{"compound": "ZrHfMo4N6", "space_group": "P-3m1", "system": "ε = -3% along [0001], all other strain components zero", "method": "DFT (PBEsol)", "density of states within about 0.4 eV of the Fermi energy [states/eV per atom]": 0.338, "strain energy per atom [meV per atom]": 23.80, "tension-positive uniaxial stress [GPa]": -24.65}